Simulation summary

* Cu<sub>5</sub>Pt<sub>3</sub> in No. 65, Zn<sub>Cu</sub> center (site 1 of 3), 1 in every 20 substituted: r2SCAN substitution energy -0.8 eV
* Pt<sub>2</sub>TiHfSe<sub>8</sub>, Nb<sub>Pt</sub> center (site 1 of 2) in a sheet, 1 in every 4 substituted: PBEsol electron affinity 4.9 eV